formula & space group & system & method & remark & result \\
\hline
Ag₂In₂SSe₃ & C2, no. 5 & Zn-for-In substitution (ZnIn), 1 in 8 & r2SCAN & - & a-axis lattice constant 13.06 angstrom; lattice parameter b 6.081 angstrom; c-axis length 6.032 angstrom; doped-site bond distance d_avg, averaged over the 4 nearest neighbours 2.427 angstrom; relative change in mean atomic volume -1.854 % \\
BaIn₂Y & P4/mmm, no. 123 & neutral Ba vacancy (VBa), 32-atom cell, from the pure elements & r2SCAN & - & energy of formation 1.85 eV \\
LaSeO3F & P21/m & - & r2SCAN & - & mh* (harmonic average over directions) 2.218 mₑ \\
CGe₄ (11-20) surface & R-3m, no. 166 & 3.7 Å film & HSE06 & - & density of states within about 0.2 eV of the Fermi energy 0.459 states/eV per atom \\
AsInSeZn & R3m, no. 160 & - & r2SCAN & - & calculated Eg 0.61 eV \\
1T-Se₂V & P-3m1, no. 164 & - & r2SCAN+D3(BJ) & - & density of states within about 0.4 eV of the Fermi energy 0.587 states/eV per atom; spin polarization ratio near the Fermi energy 79.42 %; maximum atom-resolved spin moment 1.371 Bohr magnetons \\
LaSiZn₃ & I4mm, no. 107 & - & r2SCAN & - & V/N 18.7 A^3/atom \\
Zr2TiGe2 & P4/mbm & - & PET-MAD-S 1.6 (machine-learned potential) & - & enthalpy of formation -0.86 eV atom⁻¹ \\
Ba₄PSn (101) surface & P4/mmm, no. 123 & 13.7 Å film & HISS+SOC & - & work function Φ 1.68 eV \\
Fr5Br2I3 & C2/m & (110) surface, 5.1 Å film & HSE12 & - & valence band maximum below the vacuum level 6.20 eV \\
Ag₆AlIn & P4/mmm, no. 123 & neutral Ag vacancy (VAg) (next to 8 Ag and 4 Al), 32-atom cell & r2SCAN & - & average displacement of first-nearest-neighbor atoms away from the defect site -0.061 angstrom; maximum host-atom displacement 0.133 angstrom \\
CoAl2TeO8 & Cmmm & - & PET-OMat-S (machine-learned potential) & - & V/N 9.7 A^3/atom \\
CsBeF3 & P212121 & (001) surface, 12.9 Å film & PBEsol & - & specific surface energy 0.12 J/m2 \\
Hf₂InRh₂ (100) surface & P4/mbm, no. 127 & 7.5 Å film & PBEsol & - & work function Φ 3.89 eV \\
CoPt2 & I41/amd & (001) surface, 5.7 Å film & r2SCAN+rVV10 & - & calculated Eg 0.00 eV \\
BaCaMn₂O₅ & P4/mmm, no. 123 & Y-for-Ca substitution (YCa), 1 in 4 & r2SCAN+rVV10 & not the ground state & density of states within about 0.4 eV of the Fermi energy 0.167 states/eV per atom; spin polarization ratio near the Fermi energy 98.94 %; cell spin magnetic moment 33 Bohr magnetons; maximum atom-resolved spin moment 3.526 Bohr magnetons \\
GaIn₄P₄Sb & Imm2, no. 44 & - & HSE06 & doubtful & mh* (harmonic average over directions) 0.176 mₑ \\
F₃FrPb & R3c, no. 161 & Bi-for-Pb substitution (BiPb), 1 in 6 & r2SCAN & - & calculated largest energy gap near the Fermi level 1.905 eV; calculated electronic gap between occupied and empty levels 1.002 eV \\
Sr2MnS2F2 & P-4m2 & neutral Sr-on-Mn antisite, 28-atom cell, from the pure elements & r2SCAN & doubtful: it includes the strain energy of another functional's geometry & energy of formation -0.11 eV \\
At₂Cl₂Cs₂Pb (100) surface & I4/mmm, no. 139 & 8.5 Å film & HSEsol & - & CBM depth below vacuum 2.58 eV \\
Ag2AlInSe4 & C2 & - & MS0 & doubtful: it includes the strain energy of another functional's geometry & mixing enthalpy with respect to I-42d AgInSe₂ and I-42d AgAlSe₂ 1.819 meV atom⁻¹ \\
Ag₂AuSe₄V & P-42m, no. 111 & - & LDA & doubtful: the gap is so narrow that the bands may be inverted & mh* (harmonic average over directions) 0.560 mₑ \\
cubic La2O3 & Ia-3 & Na substituting for La (site 1 of 2), 1 in 16 & r2SCAN & - & cell spin magnetic moment 2 Bohr magnetons; maximum atom-resolved spin moment 0.144 Bohr magnetons \\
Ba2PbBr3I3 & P-62m & - & AM05 & - & elastic constant C33 39.82 GPa; elastic constant C44 17.85 GPa; highest Γ-point phonon frequency of the simulation cell 125.7 cm⁻¹; VRH Poisson's ratio 0.294; speed of sound (longitudinal, polycrystalline) 2.921 km s⁻¹; polycrystalline transverse sound velocity 1.578 km s⁻¹ \\